Simulation summary

We ran HSEsol on a neutral S vacancy (site 4 of 4) in a sheet of W2MoS4Te2 (27-atom cell) and found that its calculated widest gap near the Fermi level is 1.060 eV and its calculated gap between filled and empty levels is 1.060 eV.

We ran DD-PBE0 on MgCdZn4O6 [P3, trigonal] and found that its calculated widest gap near the Fermi level is 3.167 eV and its calculated gap between filled and empty levels is 3.167 eV.